Simulation summary

We ran r2SCAN-D4//PBE0-D3(BJ) on the gas-phase reaction SiH3(CF3) → SiH2(CF3) + H and found that its bond-breaking enthalpy at 298 K is 370.6 kJ mol⁻¹.
We ran DFT-r2SCAN on an O atom (bonded to 2 In and 1 Zn; to 3 In and 1 Zn without the defect; 2.73 Å from the defect) at an O vacancy holding one H (charge -1; as H on metal; the missing O was bonded to 3 In; nearest metals In at 1.5 Å, In at 2.2 Å, Ga at 2.5 Å, In at 2.7 Å and In at 3.5 Å) in amorphous indium gallium zinc oxide with an atomic ratio of In:Ga:Zn = 3:1:2 (remark: not checked against measurements; a learned potential made the glass; it may ionize in a larger cell; metals trap two of the electrons, and in HSE06 such forms are almost never as stable as charge +1; includes a lasting rearrangement of the glass; without the cell's charged background, about 0.2 eV higher per unit of positive charge; with the core hole its sign may differ) and found that its initial-state O 1s core-level shift (CLS) from the mean O binding energy in the defect-free film is -0.29 eV and its change in the atom's initial-state O 1s binding energy on introducing the defect is -0.02 eV.
We ran ωB97M-V//ωB97X-D3(BJ) on the gas-phase ion-pair formation e⁻ + MoO2(Me-amd) → MoO(Me-amd)⁺ + O⁻ + e⁻ (Me-amd: N,N'-dimethylacetamidinato) (remark: not checked against measurements) and found that its thermodynamic threshold energy at 0 K is 11.50 eV.
When the reaction O-H* + MoO2Br2 → O-MoO2Br* + HBr on a-Al2O3 with an OH site density of 7.2 sites/nm² (1.11 nm² surface unit cell, gas-phase pressure of 10 Pa) is calculated with transition-state theory on HSE06-D3(BJ)//r2SCAN+rVV10 (remark: r2SCAN+rVV10 missed its lab check on sticking probabilities; includes a surface proton's move; one patch of a glass that a learned potential made; other bonds change too; the slab has a lower form), the Arrhenius activation energy Ea with the adsorbed state as initial state, T = 250 °C is 0.64 eV and the base-10 logarithm of the unimolecular rate constant from the adsorbed state in s⁻¹ at 250 °C is 7.2.
When a free pair of neutral vanadium and mercury atoms (lowest of the calculated electronic states) is calculated with scalar-relativistic r2SCAN, the energy of the highest occupied orbital at an internuclear distance of 1.3 Å is -4.59 eV, the energy of the highest occupied orbital at an internuclear distance of 1.4 Å is -4.20 eV, the energy of the highest occupied orbital at an internuclear distance of 1.5 Å is -3.99 eV, the energy of the highest occupied orbital at an internuclear distance of 1.6 Å is -3.92 eV, the energy of the highest occupied orbital at an internuclear distance of 1.8 Å is -3.49 eV and the energy of the highest occupied orbital at an internuclear distance of 2 Å is -3.27 eV.
We ran RPBE//rev-vdW-DF2 on the decomposition of surface-bound HCO to surface-bound CO and hydrogen adatom on Mo(321) and found that its activation energy from the adsorbed reactant is 0.64 eV.
When aqueous [CoCl(OH)(H2O)4]⁺ (octahedral, singlet) is calculated with B3LYP-D4/C-PCM with no outer waters (remark: a closed shell was kept, though an open one is lower; a species may have a lower form), the bond distance between Co and Cl is 2.229 angstrom, the d(Co–OH) is 1.839 angstrom, the minimum Co–O(H2O) bond distance is 1.934 angstrom and the longest Co–O(aqua) distance is 1.992 angstrom.
We ran DFT-r2SCAN on the Σ7 (321)[-111] symmetric tilt grain boundary in bcc Fe (remark: r2SCAN probably overstates its magnetism) and found that its largest interstitial void radius, measured to the nearest nucleus is 1.78 angstrom.